Compound & Space group & Case & Theory & Remark & Mean phonon-defect scattering rate from the force-constant change alone (1.5 THz) [ns⁻¹] & Mean phonon-defect scattering rate from the force-constant change alone (2 THz) [ns⁻¹] & Mean phonon-defect scattering rate from the force-constant change alone (3 THz) [ns⁻¹] & Mean phonon-defect scattering rate from the force-constant change alone (4 THz) [ns⁻¹] & Mean phonon-defect scattering rate from the force-constant change alone (6 THz) [ns⁻¹] & Mean phonon-defect scattering rate from the force-constant change alone (8 THz) [ns⁻¹] \\
\hline
α-Ga2O3 & R-3c & Mg on Ga's site, charge +1, no free-carrier scattering, 1e20 defects/cm³ & PBEsol (partly with r2SCAN force constants) + T-matrix and Boltzmann transport & the same calculation in r2SCAN missed its lab check on dopants that give free carriers; the defect's scattering is probably a little low & 2.7 & 9.2 & 73 & 92 & 100 & 140 \\